First-principles data

formula & space group & case & functional & N↑ − N↓ in the atom's Voronoi cell [electrons] \\
\hline
baddeleyite-type hafnium dioxide & - & Si substituting for Hf complexed with Cu in an interstitial position, charge 0, spin 1/2, about C1 symmetry, nucleus: Hf with 7 O at 2.04 to 2.24 Å, 5.13 Å from the atom with the most spin & r2SCAN on HSE06 geometries & 0.006 \\
3C-carborundum & No. 216 & Be substituting for Si, 3C polytype, charge -1, spin 1/2, about C3v symmetry, nucleus: Si with 4 C at 1.86 to 1.90 Å, 1.86 Å from the atom with the most spin, mean of 3 alike & r2SCAN on HSE06 geometries & 0.003 \\